Calculated properties

formula, space group, case, method, remark, result
ZnO:Br (P6₃mc) with [Br] = 5.9×10²⁰ cm⁻³ (1.39% of O sites), -, "regularly spaced neutral dopants, constrained to the pristine r2SCAN cell, no SO coupling", TASK on r2SCAN geometries, the same calculation in HSE06 missed its lab check, "calculated change in E_g on adding as many electrons to the undoped host in jellium -0.029 eV; absorption-edge blueshift for the pristine host with as many added electrons and a uniform compensating background 0.857 eV; m*_e,opt of the undoped host at matched carrier density with jellium compensation 0.397 m0; Drude plasma frequency of the pristine host with the same electron concentration and a uniform compensating background 1.43 eV"
β-Ga2O3, -, "Sn substitutional on Ga paired with a Be substitutional on Ga, most stable geometry for each charge state", DFT (r2SCAN), not checked against measurements, lowest principal elastic dipole moment at charge 0 (positive sign: defect expands the lattice) -2.0 eV; intermediate eigenvalue of the elastic dipole tensor in charge state 0 (positive for lattice expansion) -1.8 eV; largest principal value of the elastic dipole tensor in charge state 0 (positive for lattice expansion) -0.7 eV
the reaction CH2C* → CH2* + C* on Al/Ru-terminated RuAl(110), -, -, harmonic transition-state theory on r2SCAN+rVV10//rev-vdW-DF2, the same calculation in rev-vdW-DF2 missed its lab check on barriers; the slab's lower magnetic state isn't used, "log10(k_f/s⁻¹) at 200 °C -4.2; log10(k_f/s⁻¹) at 300 °C -1.3; log10(k_f/s⁻¹) at 400 °C 0.8; log10(k_rev/s⁻¹) at 300 °C, per site at unit coverages -1.8"
zircon-type HfSiO4, -, Mg substitutional on Si, DFT (r2SCAN), this charge state isn't settled, "r_min(Mg–O), charge state q = -1 1.82 Å; displacement of Mg from the lattice site in charge state -1 0.15 Å; r_min(Mg–O), charge state q = -2 1.84 Å; displacement of Mg from the lattice site in charge state -2 0.00 Å"
wurtzite AlN, P63mc, "Al vacancy defect paired with a Ga substitutional on Al, charge -3, atom: Ga with 4 N at 1.85 to 2.00 Å, part of the defect", PBEsol ΔSCF on r2SCAN geometries, "such values missed their lab check, which had only other elements", Ga 2p BE shift referenced to the gallium-on-aluminum defect with charge 0 -1.64 eV
gaseous NiCl2(OH2), -, name: aquadichloronickel, binary-encounter-Bethe (BEB) theory on G0W0 levels//ωB97X-D3(BJ), not checked against measurements, total cross section for ionization by electron impact at 12 eV 0.270 Å²; total cross section for ionization by electron impact at 15 eV 1.82 Å²; total cross section for ionization by electron impact at 20 eV 4.38 Å²; total cross section for ionization by electron impact at 30 eV 8.02 Å²; total cross section for ionization by electron impact at 50 eV 11.3 Å²; total cross section for ionization by electron impact at 70 eV 12.2 Å²
forward step from cyclo[CCCH2CHCHCHCHCH]* to cyclo[CCCH2CCHCHCHCH]* + H* on the Al/Cu-terminated (101) surface of θ-CuAl2, -, -, optB88-vdW//rev-vdW-DF2, the same calculation in rev-vdW-DF2 missed its lab check, E_a from the adsorbed reactant 1.74 eV
gas-phase abstraction Ti(N(CH3)2)3Cp + OH → Ti(CH3NCH2)(N(CH3)2)2Cp + H2O, -, -, PW6B95-D3(BJ)//ωB97X-D3(BJ), the same calculation in ωB97M-V missed its lab check on transition metals' reaction enthalpies, molar reaction enthalpy Δ_rH at T = 298 K -158.1 kJ/mol
the aqueous cleavage of the In-O bond of [In(OH)3-OSi(OH)3]⁻ (a cluster model of a silicate of In) by HF, -, "3 further explicit waters, etchant at 1 mol/L, a path on which the metal first binds the new group", ωB97M-V/SMD//B3LYP-D4, "this method missed its lab check; the metal has fewer neighbors than in many solids, so may react far more easily than its film; the metal may hold too few waters; ωB97M-V's barriers on metals are below measured ones; forms with a further bridge, which can be much lower, were left out", "overall free-energy barrier ΔG‡ (25 °C, largest climb from the reactants or any earlier minimum) 30.7 kJ/mol; log10 of the Eyring rate constant per bond (s⁻¹) at 25 °C and 1 M etchant 7.4"
adsorbate-free anatase TiO2(101), -, "ordered monolayer of the carboxylic acid C7H5F9O2 (R-COOH → RCOO* + H*, R = 1H,1H,2H,2H-perfluorohexyl, H* on a surface anion), grafting density 3.45 molecules/nm², 2 per simulation cell", r2SCAN+rVV10 on rev-vdW-DF2 geometries, this kind of calculation missed its lab check; such changes were mostly too negative, "work function shift ΔΦ on coating (vacuum-level step, excluding band bending) 0.64 eV"
monoclinic ZrO2, -, "N substitutional on O paired with a N substitutional on O, charge +1, spin 1/2, on the O site with 3 Zr at a mean 2.09 Å and the O site with 3 Zr at a mean 2.09 Å, about C1 symmetry, nucleus: Zr with 5 O at 2.10 to 2.19 Å and 2 N at 2.11 to 2.21 Å, 2.11 Å from the atom with the most spin", r2SCAN on HSE06 geometries, -, ⁹¹Zr nuclear quadrupole coupling constant (NQCC) -45.5 MHz; spin-up minus spin-down electron count in the atom's Voronoi cell -0.003 electrons
one Cl atom replacing one O atom in amorphous Ga-Zn oxide (Ga:Zn atomic ratio 1:1), -, "averaged over sites, Fermi level at E_C, chemical potentials from ½Cl2 and ½O2", HISS, a learned potential made the glass; not checked against measurements, "E_form, charge state +1 2.86 eV"
elementary step Ru(CO)4* → Ru(CO)3* + CO* on Ru(0001) at an H precoverage of 9.8 nm⁻², -, supercell area of 1.02 nm², r2SCAN+rVV10//rev-vdW-DF2, the same calculation in rev-vdW-DF2 missed its lab check on clean surfaces' barriers; the clean surface's value is doubtful, "change in apparent activation energy relative to the clean surface, both measured from the gas phase 0.68 eV"
H at one N site 0.8 Å deep in the N-terminated ε-TaN(10-11) slab, -, "H at the side of the vacancy, vacancy formation included", rev-vdW-DF2, this method missed its lab check on pure metals, "substitution energy (H taken from gaseous ½ H2, N returned to gaseous NH3 minus 3/2 H2) 1.35 eV; energy change on moving the impurity to this site from an equivalent site 4.8 Å below the surface -1.65 eV"
gas-phase dissociative electron attachment e⁻ + V(OH)(OEt)3 → V(OEt)3⁻ + OH, -, -, PBE0-D3(BJ)//ωB97X-D3(BJ), not checked against measurements, "E_th (thermochemical, 0 K) 3.07 eV"
"vapor-phase silylation Pt(CH3)2(1,5-cod) + SiHCl3 → Pt(SiCl3)(CH3)(1,5-cod) + CH4", -, "cod: 1,5-cyclooctadiene", PW6B95-D3(BJ)//ωB97X-D3(BJ), not checked against measurements, relative enthalpy ΔH of the singlet TS in step 2 of 2 at 298 K (separated reactants as zero) 35.1 kJ/mol
reactant complex of the gas-phase abstraction Cu(Me-amd) + CH3 → Cu(CH3NC(CH3)NCH2) + CH4, -, "doublet; Me-amd: N,N'-dimethylacetamidinate", ωB97M-V//ωB97X-D3(BJ), not checked against measurements, H − H(separated reactants) at 298 K -156.6 kJ/mol
the transition state of the gas-phase protolysis Ru(acac)2(CO)2 + HI → Ru(acac)I(CO)2 + Hacac, -, "singlet path; Hacac: acetylacetone (enol), acac: acetylacetonate", ωB97X-V, -, r(H–O) for the bond being formed 1.01 Å; H–O Mayer bond order (forming bond) 0.80
reactant adduct in the vapor-phase ligand-exchange step Ta(CH3)F4 + Al(CH3)3 → Ta(CH3)2F3 + Al(CH3)2F, -, singlet spin state, PBE0-D3(BJ)//ωB97X-D3(BJ), not checked against measurements, H − H(separated reactants) at 298 K -40.1 kJ/mol
"Si0.5Ge0.5(100), with OH on each dimer's Si and H on its Ge, on alternate sides of the row", -, "gain peak (mostly the umbrella of CH3 bonded to Si) in the infrared difference spectrum (after less before, reacting groups only, field normal to the surface, 20 cm-1 line width) of the step O-H* + SiMe3(NMe2) → O-SiMe3* + HNMe2, 1.2 nm² cell", r2SCAN+rVV10, one random arrangement of the alloy; the product may have lower forms, ω_harm 1273 1/cm
α-cristobalite SiO2(101) surface with 4.9 single silanol groups per nm², -, "band of the antisymmetric Ge-O stretch of OH bonded to Ge (one mode per cell) at the reacting site after the step Ge-O-H* + HfCl4 → Ge-O-HfCl3* + HCl (earlier: GeCl4 binds at O-H and loses Cl as HCl, then H2O replaces the grafted group's Cl with OH, releasing HCl (three times)), 1.6 nm² surface cell", DFT-PBEsol, the product may have lower forms, average length of the stretching bonds 1.744 Å
rearranged bare β-Si3N4(0001) after HF adsorption to a coverage of 1.3 nm⁻², -, "reaction HF(g) → HF(surface, split or whole), 1.50 nm² supercell", (RPA+rSE)@PBEsol//r2SCAN+rVV10, not checked against measurements; its edge-sharing tetrahedra may be unusually reactive, "integral reaction energy at this coverage, averaged from zero coverage -4.15 eV"
amorphous oxide with a metal composition of In:Ga:Zn = 1:4:1, -, "O atom (bonded to 2 In, 1 Ga and 1 Zn at 1.96 to 2.23 Å), defect-free, melt-quenched sample 8", LAK on r2SCAN geometries, such values missed their lab check; a learned potential made the glass, oxygen-17 quadrupolar coupling C_Q 1.82 MHz
pristine (001) facet of C54-type TiSi2, -, "N atom (bonded to 2 C and Ta; N-C 1.45 Å, N-Ta 1.98 Å) of intact adsorbed Ta(NMe2)5, θ = 0.64 nm⁻²", PBEsol ΔSCF on r2SCAN+rVV10 geometries, "its lab check passed, but had no case like this; the thin slab distorts; the surface is metastable, as it has a lower form; at best metastable, as a reacted form is lower; the hole is probably overscreened in this small cell; a charge-transfer final state, so the main line may lie higher", "binding energy of the N 1s photoemission line (zero at the Fermi level, calibrated using one measured line) 399.49 eV"